Computed values

[r2SCAN+U] Li4V5O10 (P-1): theoretical density = 4.10 g/cm^3, E_hull (compound itself excluded from the hull) = 32 meV per atom
[r2SCAN+rVV10] Ge2AsTe4 (C2/m): formation enthalpy = 0.04 eV atom⁻¹
[r2SCAN+rVV10] Ba11Bi10 (Immm): incompressibility = 30 GPa
[r2SCAN meta-GGA] YPdCu (Cmcm): average volume per atom = 18.6 Å^3/atom
[r2SCAN+rVV10] K3Bi2 (0 1 0) (C2/c): surface energy σ = 0.30 J/m2
[the study of adsorption in BEEF-vdW (on RPBE's structures)] B1 ZrC (1 0 0), slab: large: standard deviation of the oxygen adsorption energy over the BEEF-vdW ensemble = 0.13 eV, standard deviation σ_BEEF of the binding energy of adsorbed OH = 0.33 eV, BEEF-vdW ensemble spread of the difference between the O* and OH* binding energies = 0.27 eV
[r2SCAN meta-GGA] AcAg (Pm-3m): theoretical density = 9.00 g/cm^3, E_hull (compound itself excluded from the hull) = 11 meV per atom, cohesive energy per atom = 3.47 eV atom⁻¹, density of states at the Fermi energy = 0.54 per eV per atom
[r2SCAN meta-GGA] ordered Hf0.5Ti2.5C2 (1 0 1) (C2/m) (remark: on (101), next to Ti): r2SCAN dissociative adsorption energy of H2O (adjacent fragments) = -4.46 eV
[r2SCAN meta-GGA] FeRh5Al4 (P4/mmm), (103) surface: surface energy σ = 2.34 J/m2
[r2SCAN meta-GGA] Y3Cu2 (1 0 1) (Cmmm): WF = 3.33 eV
[r2SCANh] La2Sn2O7 pyrochlore: average volume per atom = 13.9 Å^3/atom
[r2SCAN meta-GGA] Sc8As4Se3 (0 0 1) (C2/m) (remark: on the Sc4As3 side of (001), with the saddle 0.06 eV below the gas): DFT-r2SCAN reaction barrier for NH3 dissociation starting from the free molecule and clean surface = 0.00 eV
[r2SCAN+rVV10, for its lowest face] Mn5Ge (Cmmm): surface energy = 1.66 J/m2, WF = 4.45 eV
[r2SCAN meta-GGA] Ni3ZnN (Pm-3m): incompressibility = 216 GPa
[r2SCAN meta-GGA] CrNi9Ge2 (P4/mmm): theoretical density = 9.15 g/cm^3, E_hull (compound itself excluded from the hull) = 17 meV per atom, cohesive energy per atom = 4.55 eV atom⁻¹, density of states at the Fermi energy = 0.64 per eV per atom
[HSEsol] In4Se3 (Pnnm): formation enthalpy = -0.51 eV atom⁻¹
[HSE06 hybrid DFT] Ho2O2Se (P-3m1) (remark: 4f levels left out): calculated band gap = 3.17 eV
[r2SCAN meta-GGA] Y2Mn3RuGe4 (P-4m2): formation energy of the most stable exchange antisite pair = 0.09 eV
[G0W0@r2SCAN (with r2SCAN's spin-orbit coupling added)] Cd4TeSe3 (I-42m): calculated direct bandgap E_g,dir (G0W0 with SOC) = 1.50 eV, calculated G0W0+SOC direct–fundamental gap difference = 0.00 eV
[r2SCAN meta-GGA] chalcopyrite BeSiAs2 (1 1 0) (remark: on (110), nearest to As and Si): E_a(H2* dissociation, r2SCAN) = 0.50 eV, DFT-r2SCAN reaction barrier for H2 dissociation starting from the free molecule and clean surface = 0.444 eV, E_TS for H2 dissociation in r2SCAN = 0.44 eV
[r2SCAN meta-GGA] LaNi5Zn7 (Imm2): formation enthalpy = -0.26 eV atom⁻¹
[r2SCAN meta-GGA] Mn2Fe3 (C2/c): magnetization M = 3.17 Bohr magnetons per atom
[HSE06 hybrid DFT] PbZrO4 (I41/a): N_v*K* (electrons, HSE06) = 0.9, HSE06 conduction-band effective mass in the light-mass direction = 0.41 m0, effective mass m* of electrons along the axis of largest mass from the HSE06 hybrid functional = 0.57 m0, minimum vertical separation between the two lowest conduction bands near the CBM (HSE06) = 1.41 eV, assured HSE06 conduction-band complexity factor = 0.9, assured DOS mass m_d* for electrons from HSE06 = 0.44 m0
[r2SCAN meta-GGA] CaNi4Ga8 (I4/mmm): theoretical density = 7.48 g/cm^3, E_hull (compound itself excluded from the hull) = 74 meV per atom, cohesive energy per atom = 3.72 eV atom⁻¹, density of states at the Fermi energy = 0.31 per eV per atom
[r2SCAN meta-GGA] Mn2RuSi (F-43m): average volume per atom = 12.7 Å^3/atom
[r2SCAN meta-GGA] rock-salt BaO (Fm-3m): average volume per atom = 21.3 Å^3/atom
[r2SCAN meta-GGA] Ir2BeAl (Fm-3m): formation enthalpy = -0.83 eV atom⁻¹
[r2SCAN+rVV10] SiSe (Pmma): average volume per atom = 26.5 Å^3/atom
[r2SCAN meta-GGA] SrMg9Cu3 (C2/m): average volume per atom = 20.7 Å^3/atom
[HSE06 hybrid DFT] LiUF5 (I41/a): calculated band gap = 3.33 eV
[r2SCAN meta-GGA] Fe5Ni3 (P4/mmm): maximum magnetic moment on an individual atom = 2.95 Bohr magnetons, μ_0M_s = 2.06 T, modulus of the electron spin polarization P(E_F) = 57 %, energy change from FM to the most stable non-FM ordering = 26 meV per magnetic atom [measured: Fe0.625Ni0.375 (alloy): saturation moment per atom 1.914 μB (2 K, mean moment, mainly fcc)]
[r2SCAN+rVV10] CeMgPd (P-62m): calculated band gap = 0.00 eV